DFT results

crystal & symmetry & system & method & result \\
\hline
rhombohedral Ag$_{5}$Ge & No. 155 & - & PBEsol & density of states N(E) averaged over approximately E$_{F}$ ± 0.2 eV 0.278 states/eV per atom; Hill shear modulus 25.85 GPa; Young's modulus (Voigt–Reuss–Hill average) 72.06 GPa; elastic stiffness coefficient c$_{11}$ 147.8 GPa; elastic stiffness coefficient c$_{12}$ 108.0 GPa; elastic stiffness coefficient c$_{13}$ 84.60 GPa \\
Nb2Os3Co & R-3m & - & AM05 & density of states N(E) averaged over approximately E$_{F}$ ± 0.2 eV 1.015 states/eV per atom \\
Pd7Al3 & C2/m & -2.4% biaxial strain in the (010) plane & r²SCAN+SOC & density of states N(E) averaged over approximately E$_{F}$ ± 0.2 eV 0.294 states/eV per atom \\
FeIr4In3 & P4/mmm & -1.2% biaxial strain in the (001) plane & PBEsol & density of states N(E) averaged over approximately E$_{F}$ ± 0.2 eV 0.514 states/eV per atom; spin polarization around the Fermi energy -12.86 %; highest spin moment of any atom 3.105 Bohr magnetons; orbital magnetic moment μ$_{L}$ of the most magnetic species 0.137 Bohr magnetons; energy relative to the unstrained structure 3.160 meV/atom; avg. in-plane stress (+ = tension) -2.450 GPa \\
Hf2TaS2Se4 & Cm & - & r²SCAN+D3(BJ) & density of states N(E) averaged over approximately E$_{F}$ ± 0.2 eV 0.304 states/eV per atom \\
tetragonal Cu$_{2}$Hf & No. 139 & - & WC & density of states N(E) averaged over approximately E$_{F}$ ± 0.2 eV 0.489 states/eV per atom; avg. Fermi velocity v$_{F}$ 2.747 10⁵ m/s \\
tetragonal CHfN$_{3}$Ti$_{3}$ & No. 123 & +4.5% uniaxial strain along [110], other dimensions held & r²SCAN & density of states N(E) averaged over approximately E$_{F}$ ± 0.2 eV 0.404 states/eV per atom; energy relative to the unstrained structure 32.52 meV/atom; axial stress under uniaxial loading (tensile positive) 21.22 GPa \\
tetragonal As$_{4}$BiLa$_{5}$ & No. 139 & -3% uniaxial strain along [110], other dimensions held & PBEsol & density of states N(E) averaged over approximately E$_{F}$ ± 0.2 eV 0.117 states/eV per atom; energy relative to the unstrained structure 15.35 meV/atom; axial stress under uniaxial loading (tensile positive) -5.749 GPa \\